Calculated properties

With DFT-PBEsol, we obtain for Sr3CuRuO6 (space group C2/c) a formation energy of -2.06 eV/atom.
Calculations on Mg3InTe4 (space group Cmmm) with DFT-PBEsol yield a density of states within about 0.2 eV of the Fermi level of 0.178 states/eV per atom.
With DFT-PBEsol, we obtain for HgVC4N4S4 (space group I-4) a formation energy of 0.12 eV/atom.
With DFT-PBEsol, we obtain for BeAu2SiTeSe3 (space group P1) (cell parameters taken from BeAg2SiTeSe3) a computed smallest direct gap of 0.844 eV.